{"formula": "monoclinic MoTeO6", "sg": "C2/c", "xc": "r2SCAN+U", "bulk modulus B [GPa]": 80}
{"formula": "BaAg(SO4)2", "sg": "C2/m", "xc": "r2SCAN meta-GGA", "bulk modulus B [GPa]": 44}
{"formula": "BaCaLuHO3", "sg": "Pnma", "xc": "r2SCAN meta-GGA", "bulk modulus B [GPa]": 91}
{"formula": "orthorhombic vanadium cobalt boride (V3Co2B4)", "sg": "Immm", "xc": "r2SCAN meta-GGA", "bulk modulus B [GPa]": 267}